Computed values

* SrMnCl4 (I41/a), u: 5.7, double counting: following, kelvin: 600: PBEsol+DMFT at 600 K with U = 5.7 eV, paramagnetic DMFT spectral gap in the paramagnetic state 5.6 eV, largest long-lived local moment along one axis in paramagnetic DMFT 4.9 Bohr magnetons, maximum DMFT instantaneous local moment √⟨m_z²⟩ 4.87 Bohr magnetons
* wolframite-type iron(II) molybdate, double counting: following, kelvin: 600: PBEsol+DMFT at 600 K, paramagnetic DMFT spectral gap in the paramagnetic state 0.9 eV, largest long-lived local moment along one axis in paramagnetic DMFT 3.7 Bohr magnetons, maximum DMFT instantaneous local moment √⟨m_z²⟩ 3.78 Bohr magnetons
* Mn8Ni6Si3 (Pm-3m), double counting: fixed, kelvin: 600: PBEsol+DMFT at 600 K with a fixed double counting, paramagnetic DMFT spectral gap in the paramagnetic state 0.0 eV, largest long-lived local moment along one axis in paramagnetic DMFT 3.2 Bohr magnetons, maximum DMFT instantaneous local moment √⟨m_z²⟩ 3.44 Bohr magnetons
* MnInBi2 (I-42d), double counting: fixed, kelvin: 600: PBEsol+DMFT at 600 K with a fixed double counting, paramagnetic DMFT spectral gap in the paramagnetic state 0.0 eV, largest long-lived local moment along one axis in paramagnetic DMFT 3.9 Bohr magnetons, maximum DMFT instantaneous local moment √⟨m_z²⟩ 4.01 Bohr magnetons
* CoNi5Ir (P1): PBEsol+DMFT at 600 K with a fixed double counting, paramagnetic DMFT spectral gap in the paramagnetic state 0.0 eV, DMFT mass enhancement 1/Z 1.9, Sommerfeld coefficient γ per formula unit from DMFT 74.3 mJ/(mol K²), maximum DMFT instantaneous local moment √⟨m_z²⟩ 1.67 Bohr magnetons, largest long-lived local moment along one axis in paramagnetic DMFT 1.0 Bohr magnetons
* FeIr3 (Pmm2), double counting: fixed, kelvin: 600: PBEsol+DMFT at 600 K with a fixed double counting, paramagnetic DMFT spectral gap in the paramagnetic state 0.0 eV, DMFT mass enhancement 1/Z 2.3, Sommerfeld coefficient γ per formula unit from DMFT 33.1 mJ/(mol K²), largest long-lived local moment along one axis in paramagnetic DMFT 1.8 Bohr magnetons, maximum DMFT instantaneous local moment √⟨m_z²⟩ 2.42 Bohr magnetons
* Pr3MnBi5 (P6_3/mcm), double counting: fixed, kelvin: 600: PBEsol+DMFT at 600 K with a fixed double counting, paramagnetic (remark: 4f levels left out; 4f moments left out) DMFT spectral gap in the paramagnetic state 0.0 eV, largest long-lived local moment along one axis in paramagnetic DMFT 3.7 Bohr magnetons, maximum DMFT instantaneous local moment √⟨m_z²⟩ 3.80 Bohr magnetons
* MnAl2O4 spinel (Fd-3m), double counting: following, kelvin: 600: PBEsol+DMFT at 600 K with no U on the anions, paramagnetic DMFT spectral gap in the paramagnetic state 3.2 eV, largest long-lived local moment along one axis in paramagnetic DMFT 4.8 Bohr magnetons, maximum DMFT instantaneous local moment √⟨m_z²⟩ 4.79 Bohr magnetons
* MnFe (P4/mmm), double counting: fixed, kelvin: 600: PBEsol+DMFT at 600 K with a fixed double counting, paramagnetic DMFT spectral gap in the paramagnetic state 0.0 eV, largest long-lived local moment along one axis in paramagnetic DMFT 3.0 Bohr magnetons, maximum DMFT instantaneous local moment √⟨m_z²⟩ 3.34 Bohr magnetons
* CaFeNiAs2 (I-4m2), double counting: fixed, kelvin: 600: PBEsol+DMFT at 600 K with a fixed double counting, paramagnetic DMFT spectral gap in the paramagnetic state 0.0 eV, largest long-lived local moment along one axis in paramagnetic DMFT 1.4 Bohr magnetons, maximum DMFT instantaneous local moment √⟨m_z²⟩ 2.12 Bohr magnetons
* vanadium dioxide (VO2) (Pbcn), double counting: fixed, kelvin: 600: PBEsol+DMFT at 600 K with a fixed double counting, paramagnetic DMFT spectral gap in the paramagnetic state 0.0 eV, DMFT mass enhancement 1/Z 2.0, Sommerfeld coefficient γ per formula unit from DMFT 15.6 mJ/(mol K²), largest long-lived local moment along one axis in paramagnetic DMFT 0.6 Bohr magnetons, maximum DMFT instantaneous local moment √⟨m_z²⟩ 1.62 Bohr magnetons; vs measured: VO2 (monoclinic M1, P21/c): optical gap 0.6 eV
* Co2Ni2PtBe (P4/mmm), double counting: fixed, kelvin: 600: PBEsol+DMFT at 600 K with a fixed double counting, paramagnetic DMFT spectral gap in the paramagnetic state 0.0 eV, DMFT mass enhancement 1/Z 2.9, Sommerfeld coefficient γ per formula unit from DMFT 102.5 mJ/(mol K²), largest long-lived local moment along one axis in paramagnetic DMFT 1.3 Bohr magnetons, maximum DMFT instantaneous local moment √⟨m_z²⟩ 1.78 Bohr magnetons
* LiNbO3-type FeScO3 (R3c), double counting: following, kelvin: 600: PBEsol+DMFT at 600 K, paramagnetic DMFT spectral gap in the paramagnetic state 3.6 eV, largest long-lived local moment along one axis in paramagnetic DMFT 4.7 Bohr magnetons, maximum DMFT instantaneous local moment √⟨m_z²⟩ 4.72 Bohr magnetons
* Co5NiPt2 (P4/mmm), double counting: fixed, kelvin: 600: PBEsol+DMFT at 600 K with a fixed double counting, paramagnetic DMFT spectral gap in the paramagnetic state 0.0 eV, DMFT mass enhancement 1/Z 2.9, Sommerfeld coefficient γ per formula unit from DMFT 161.8 mJ/(mol K²), largest long-lived local moment along one axis in paramagnetic DMFT 1.2 Bohr magnetons, maximum DMFT instantaneous local moment √⟨m_z²⟩ 1.76 Bohr magnetons
* NaV2O4 (Cmcm), double counting: following, kelvin: 600: PBEsol+DMFT at 600 K, paramagnetic DMFT spectral gap in the paramagnetic state 0.0 eV, DMFT mass enhancement 1/Z 2.8, Sommerfeld coefficient γ per formula unit from DMFT 66.5 mJ/(mol K²), largest long-lived local moment along one axis in paramagnetic DMFT 1.0 Bohr magnetons, maximum DMFT instantaneous local moment √⟨m_z²⟩ 1.77 Bohr magnetons
* manganese diphosphide (MnP2) (Pnnm), double counting: fixed, kelvin: 600: PBEsol+DMFT at 600 K with a fixed double counting, paramagnetic DMFT spectral gap in the paramagnetic state 0.0 eV, DMFT mass enhancement 1/Z 2.4, Sommerfeld coefficient γ per formula unit from DMFT 21.1 mJ/(mol K²), largest long-lived local moment along one axis in paramagnetic DMFT 1.1 Bohr magnetons, maximum DMFT instantaneous local moment √⟨m_z²⟩ 2.09 Bohr magnetons
* Mn5PtSn2 (P4/mmm), double counting: fixed, kelvin: 600: PBEsol+DMFT at 600 K with a fixed double counting, paramagnetic DMFT spectral gap in the paramagnetic state 0.0 eV, largest long-lived local moment along one axis in paramagnetic DMFT 3.6 Bohr magnetons, maximum DMFT instantaneous local moment √⟨m_z²⟩ 3.70 Bohr magnetons
* AgCo8S8 (Fm-3m), double counting: fixed, kelvin: 600: PBEsol+DMFT at 600 K with a fixed double counting, paramagnetic DMFT spectral gap in the paramagnetic state 0.0 eV, DMFT mass enhancement 1/Z 1.5, Sommerfeld coefficient γ per formula unit from DMFT 50.7 mJ/(mol K²), largest long-lived local moment along one axis in paramagnetic DMFT 0.2 Bohr magnetons, maximum DMFT instantaneous local moment √⟨m_z²⟩ 1.51 Bohr magnetons
* V5GaSb2 (I4/mcm), double counting: fixed, kelvin: 600: PBEsol+DMFT at 600 K with a fixed double counting, paramagnetic DMFT spectral gap in the paramagnetic state 0.0 eV, DMFT mass enhancement 1/Z 1.5, Sommerfeld coefficient γ per formula unit from DMFT 23.4 mJ/(mol K²), largest long-lived local moment along one axis in paramagnetic DMFT 0.5 Bohr magnetons, maximum DMFT instantaneous local moment √⟨m_z²⟩ 2.08 Bohr magnetons
* SrPd2O4 (I4_1/a), double counting: following, kelvin: 600: PBEsol+DMFT at 600 K, paramagnetic DMFT spectral gap in the paramagnetic state 0.0 eV, DMFT mass enhancement 1/Z 1.2, Sommerfeld coefficient γ per formula unit from DMFT 13.5 mJ/(mol K²), largest long-lived local moment along one axis in paramagnetic DMFT 0.2 Bohr magnetons, maximum DMFT instantaneous local moment √⟨m_z²⟩ 1.15 Bohr magnetons
* BaCoN (P6_3/mmc), double counting: following, kelvin: 600: PBEsol+DMFT at 600 K, paramagnetic DMFT spectral gap in the paramagnetic state 0.0 eV, largest long-lived local moment along one axis in paramagnetic DMFT 0.8 Bohr magnetons, maximum DMFT instantaneous local moment √⟨m_z²⟩ 1.65 Bohr magnetons
* CsCl-type MnZn, double counting: fixed, kelvin: 600: PBEsol+DMFT at 600 K with a fixed double counting, paramagnetic DMFT spectral gap in the paramagnetic state 0.0 eV, largest long-lived local moment along one axis in paramagnetic DMFT 3.2 Bohr magnetons, maximum DMFT instantaneous local moment √⟨m_z²⟩ 3.39 Bohr magnetons
* CsRuSe2 (C2/c), double counting: following, kelvin: 600: PBEsol+DMFT at 600 K, paramagnetic DMFT spectral gap in the paramagnetic state 0.0 eV, DMFT mass enhancement 1/Z 1.3, Sommerfeld coefficient γ per formula unit from DMFT 9.7 mJ/(mol K²), largest long-lived local moment along one axis in paramagnetic DMFT 0.5 Bohr magnetons, maximum DMFT instantaneous local moment √⟨m_z²⟩ 1.67 Bohr magnetons
* SrNi2Ge (P6_3/mmc): PBEsol+DMFT at 600 K with a fixed double counting, paramagnetic DMFT spectral gap in the paramagnetic state 0.0 eV, DMFT mass enhancement 1/Z 1.2, Sommerfeld coefficient γ per formula unit from DMFT 6.6 mJ/(mol K²), maximum DMFT instantaneous local moment √⟨m_z²⟩ 0.94 Bohr magnetons, largest long-lived local moment along one axis in paramagnetic DMFT 0.1 Bohr magnetons